First-principles data

LDA (VWN) gives the lead germanide PbGe (F-43m, no. 216) a density of states within about 0.2 eV of the Fermi level of 0.174 states/eV per atom and a mean Fermi velocity of 8.431 10⁵ m/s.
DFT-PBE predicts that AlB2-type YB2 (P6/mmm) has a density of states within about 0.2 eV of the Fermi level of 0.321 states/eV per atom, a mean Fermi velocity of 6.043 10⁵ m/s, a shear modulus (Hill average) of 152.1 GPa, a Young's modulus (Hill average) of 349.1 GPa, an elastic constant C11 of 362.9 GPa and an elastic constant C12 of 50.67 GPa.
DFT-PBE gives a two-dimensional crystal of Ge2PbC3 a density of states within about 0.2 eV of the Fermi level of 0.171 states/eV per atom.
DFT-PBEsol predicts that the iron nickel oxide FeNiO2 (P4/mmm, no. 123) (-1.5% biaxial strain in the (001) plane) has a density of states within about 0.2 eV of the Fermi level of 1.020 states/eV per atom, a mean Fermi velocity of 1.911 10⁵ m/s, a spin polarisation near the Fermi level of -55.43 %, a largest spin moment on one atom of 3.717 μB, an energy relative to the unstrained cell of 2.670 meV/atom and a mean in-plane stress, positive in tension of -3.012 GPa.
DFT-r2SCAN gives the lanthanum carbide LaC6 (Pm-3m, no. 221) (on the lattice of LaB6) (remark: doubtful) a density of states within about 0.2 eV of the Fermi level of 0.363 states/eV per atom.
DFT-r2SCAN gives ordered W0.5Mo0.5N (Pmm2, no. 25) a density of states within about 0.2 eV of the Fermi level of 0.507 states/eV per atom.
DFT-r2SCAN gives Si3Sn (Cm) a density of states within about 0.2 eV of the Fermi level of 0.396 states/eV per atom.
revPBE predicts that Co4AgCu3 (I4/mmm) (+0.8% uniaxial strain along [001]) has a density of states within about 0.2 eV of the Fermi level of 0.936 states/eV per atom, a spin polarisation near the Fermi level of -68.55 % and a largest spin moment on one atom of 1.782 μB.
DFT (LDA) predicts that Hf2AlN3 (Immm) (at 12 GPa) has a density of states within about 0.2 eV of the Fermi level of 0.218 states/eV per atom.
DFT-PBEsol predicts that In3BP3Sb (P3m1) has a density of states within about 0.2 eV of the Fermi level of 0.226 states/eV per atom.
DFT (LDA) gives the Zr-Al compound Zr3Al (P6_3/mmc, no. 194) a density of states within about 0.2 eV of the Fermi level of 0.880 states/eV per atom.
DFT-PBE gives In2Cu (I4/mmm) a density of states within about 0.2 eV of the Fermi level of 0.391 states/eV per atom.